DFT results

Crystal, Space group, Case, Method, Result
SrSn₄Se₅, No. 12, "As_Se (site 2 of 3), 1 out of 15", r²SCAN, calculated energy gap between occupied and unoccupied states 0.000 eV
Mn₉SiGe₂, No. 164, -, PET-OMat-S (machine-learned potential), "speed of sound (shear waves, polycrystal) 3.008 km s⁻¹; Debye temperature (elastic) 436.5 K"